DFT results

When Ga(Si) in Sr₃Pd₇Si₂ [C2/m, no. 12] (1 in 6) is calculated with PET-OMat-S (machine-learned potential), the substitution energy is 0.17 eV.

When Tl(Ga) in Co₂Ga₂Ge [P3̄m1, no. 164] (1 in 12) is calculated with HSE06 hybrid DFT (remark: doubtful: it includes the strain energy of another functional's geometry), the substitution energy is 1.78 eV.

We ran AM05 on vanadium at the Mn position in TiMnO₄ [I4̄m2, no. 119] (1 in 5) (remark: doubtful: it includes the strain energy of another functional's geometry) and found that its substitution energy is -2.67 eV.

When P(Se) in InAlSe₂ [I4/mcm, no. 140] (1 in 16) is calculated with HSE06 hybrid DFT (remark: doubtful: it includes the strain energy of another functional's geometry), the substitution energy is 1.85 eV.

When Ba(Ca) (site 2 of 2) in two-layer pseudowollastonite (CaSiO₃) [C2/c, no. 15] (1 in 6) is calculated with r²SCAN+D3(BJ), the substitution energy is 0.66 eV.

We ran optB86b-vdW on Cr(Ti) in L12 TiRh₃ (1 in 8) (remark: doubtful: it includes the strain energy of another functional's geometry) and found that its substitution energy is 2.00 eV.

We ran PET-OMat-S (machine-learned potential) on La(Sr) (10-fold site) in Sr₃AlO₄F [I4/mcm, no. 140] (1 in 12) and found that its substitution energy is -0.22 eV.

When W(Hf) (15-fold site) in Hf₃AlN [Cmcm, no. 63] (1 in 18) is calculated with GGA-PBEsol, the substitution energy is 1.47 eV.

When Sn substituting for As in BaPtAs2O8 [C2/m] (1 in 6) is calculated with BLYP (remark: doubtful: it includes the strain energy of another functional's geometry), the substitution energy is 0.64 eV.

When Te(Al) in chalcopyrite CuAlSe₂ (1 in 8) is calculated with r²SCAN+D3(BJ)-ATM (remark: doubtful: it includes the strain energy of another functional's geometry), the substitution energy is 4.07 eV.

When Sb substituting for Te (next to 2 Cd and 2 Zn) in CdZn3Se2Te2 [Amm2] (1 in 8) is calculated with HSE06 hybrid DFT, the substitution energy is 1.79 eV.

When vanadium at the W position (next to 8 W) in Ta₄W₅ [I4/mmm, no. 139] (1 in 15) is calculated with vdW-DF3-opt2 (remark: doubtful: it includes the strain energy of another functional's geometry), the substitution energy is 0.24 eV.

When Ga substituting for Cu in Sr2CuO3 [Immm] (1 in 5) is calculated with PET-OMAD-S (machine-learned potential), the substitution energy is -1.33 eV.

We ran GGA-PBEsol on Pb(In) in La₇In [Fm3̄m, no. 225] (1 in 4) and found that its substitution energy is -0.22 eV.

We ran HSE06 hybrid DFT on Ta substituting for Zn in ilmenite-type ZnSnO3 [R-3] (1 in 8) (remark: doubtful: it includes the strain energy of another functional's geometry) and found that its substitution energy is -0.49 eV.

When Li substituting for Na in Fr2NaTlCl6 [Fm-3m] (1 in 4) is calculated with r2SCAN meta-GGA, the substitution energy is 0.26 eV.

We ran r²SCAN+SOC on Br(Se) in Pd₅InSe [P4/mmm, no. 123] (1 in 4) (remark: doubtful: it includes the strain energy of another functional's geometry) and found that its substitution energy is 1.54 eV.

We ran GGA-PBEsol on Hg(Al) (next to 8 Al, 3 Mo and 1 W) in WMo₂Al₈ [C2/m, no. 12] (1 in 24) and found that its substitution energy is 1.60 eV.

When Bi(Sn) (11-fold site) in Sc₂Rh₃Sn₂ [R3m, no. 160] (1 in 8) is calculated with r2SCAN meta-GGA, the substitution energy is 0.30 eV.

When B(S) in Zr₅Pb₃S [P6₃/mcm, no. 193] (1 in 4) is calculated with GGA-PBEsol, the substitution energy is 1.97 eV.

When rubidium substituting for potassium in H3KO2 [P21/c] (site fraction 1/8) is calculated with PET-OMat-S (machine-learned potential), the substitution energy is 0.11 eV.

We ran SevenNet-0 (machine-learned potential) on Ba substituting for Y in YNbNi2Sn2 [R3m] (1 in 4) and found that its substitution energy is 1.88 eV.

When Si substituting for Ge in CuGeAsS [R3m] (1 in 13) is calculated with GGA-PBEsol, the substitution energy is -0.33 eV.

We ran DFT-LDA on Br(Te) (site 5 of 6) in Mg₂Cd₅STe₆ [Cm, no. 8] (1 in 12) (remark: doubtful: it includes the strain energy of another functional's geometry) and found that its substitution energy is 0.11 eV.